At the rev-vdW-DF2 level, CCHCHCCCHO on the (211) surface of iridium shows a nearest surface Ir distance from adsorbate C of 1.99 Å, a nearest surface Ir distance from adsorbate O of 2.20 Å, a maximum C-C bond length within the adsorbate of 1.47 Å and a d_C–O of the adsorbed species of 1.26 Å.